Computed values

formula  symmetry  system  functional  remark  engineering shear strain γ$_m$ corresponding to the stress maximum [%]
PtAl2  Fm-3m  fluorite-type structure, in shear on (001) along [110], other stresses relaxed  RPBE  not checked against measurements; in r2SCAN an instability sets in before the peak; the crystal gives way abruptly  35.9
Co  P63/mmc  in shear on (10-10) along [0001], other stresses relaxed  RPBE  not checked against measurements  8.8
Zr  P6$_3$/mmc, No. 194  sheared along [1$\bar{1}$00] on (0001), cell otherwise free to relax  PBEsol  not checked against measurements  16.1
IrSi  Pnma  MnP-type structure, axes b < a < c, in shear on (101) along [010], other stresses relaxed  r2SCAN  not checked against measurements; in r2SCAN an instability sets in before the peak  17.5
SiC  P63mc  6H polytype, in shear on (10-10) along [-12-10], other stresses relaxed  PBEsol  not checked against measurements  28
WS$_2$  P6$_3$/mmc, No. 194  2H polytype, pure shear stress on the (0001) plane in the [1$\bar{1}$00] direction  rev-vdW-DF2  not checked against measurements  5.2
TaC  Fm$\bar{3}$m, No. 225  sheared along [110] on (001), cell otherwise free to relax  PBEsol  not checked against measurements; in r2SCAN an instability sets in before the peak  26.6
GaP  F$\bar{4}$3m, No. 216  sheared along [11$\bar{2}$] on (111), cell otherwise free to relax  RPBE  not checked against measurements; another distortion may set in much earlier  35
Ni3Al  Pm-3m  L12 structure, in shear on (111) along [1-10], other stresses relaxed  RPBE  not checked against measurements  13.1
Ni$_2$Si  Pnma, No. 62  structure type Co$_2$Si, b < a < c, shear plane (101), shear direction [010], all other σ$_{ij}$ = 0  r2SCAN  not checked against measurements  17.5